Calculated properties

rock salt SrPo(001), 10.1-Å-thick slab
functional: DFT-r2SCAN
electron affinity (EA): 2.34 eV

ScYCS(11-20) (space group P63mc), 7.1-Å-thick slab
functional: DFT-r2SCAN
electron affinity (EA): 2.52 eV

ordered Hg0.25Zn0.75Se(11-20) (space group P3m1), 8.1-Å-thick slab
functional: DFT-r2SCAN
electron affinity (EA): 4.03 eV

CsICl6(11-20) (space group R-3m), 15.0-Å-thick slab
functional: DFT-r2SCAN
electron affinity (EA): 5.06 eV

PbRa2TeO6(110) (space group Fm-3m), 12.3-Å-thick slab
functional: DFT-HSE06
electron affinity (EA): 2.66 eV

Al2InPSb2(11-20) (space group P3m1), 10.7-Å-thick slab
functional: DFT (LDA)
electron affinity (EA): 4.39 eV

BaSeS (space group Cmcm), nanosheet, 2 monolayers
functional: HSEsol
electron affinity (EA): 3.20 eV

HfSe(100) (space group I41md), 10.6-Å-thick slab
functional: DFT (LDA)
electron affinity (EA): 4.32 eV

HgCaI2(11-20) (space group R-3m), 15.4-Å-thick slab
functional: HSEsol
electron affinity (EA): 2.21 eV

FeAl3 (space group P42/mnm), (001) surface, 12.6 Å film
functional: HLE17
electron affinity (EA): 4.47 eV

Sr2CdO3 (space group P-3m1), (10-10) surface, 12.3 Å film
functional: r2SCAN+rVV10
electron affinity (EA): 2.20 eV

double perovskite CrCa2SbO6(010), 11.0-Å-thick slab
functional: DFT-HSE06
electron affinity (EA): 4.25 eV

Pt3S2Se4, nanosheet
functional: DFT (LDA)
electron affinity (EA): 4.66 eV

pyrite-type SiN2(001), 6.7-Å-thick slab
functional: WC
electron affinity (EA): 2.67 eV

SnAlBaH(11-20) (space group P3m1), 9.1-Å-thick slab
functional: mTASK
electron affinity (EA): 2.37 eV

NaGdSe2 (space group R-3m), (11-20) surface, 8.3 Å film
functional: DFT-r2SCAN
electron affinity (EA): 2.80 eV

Be2MgN2(10-11) (space group P-3m1), 9.1-Å-thick slab
functional: DFT-r2SCAN
electron affinity (EA): 0.99 eV

ordered In0.75Ga0.25P(100) (space group I-42m), 8.7-Å-thick slab
functional: MS-PBEl
electron affinity (EA): 4.03 eV

TiMnO3(001) (space group Pnma), 10.2-Å-thick slab
functional: DFT-HSE06
remark: not the ground state
electron affinity (EA): 3.08 eV

SbSeCl (space group P63mc), sheet, 3 layers
functional: SCAN
remark: doubtful
electron affinity (EA): 6.69 eV

M'-type TaGdO4(010), 10.9-Å-thick slab
functional: DFT-HSE06
remark: doubtful: the k-points may have missed a band edge, or a crossing of bands
electron affinity (EA): 2.79 eV

ordered GaP0.8Sb0.2(010) (space group Cm), 3.9-Å-thick slab
functional: DFT-PBEsol
electron affinity (EA): 3.76 eV

TlAsTe2(11-20) (space group R3m), 10.4-Å-thick slab
functional: BEEF-vdW
electron affinity (EA): 3.88 eV

ordered Mg0.5Zn0.5Sn2O3, neutral Va_Sn (site 1 of 4) in a sheet, supercell of 36 atoms
functional: vdW-DF2
remark: doubtful
electron affinity (EA): 4.79 eV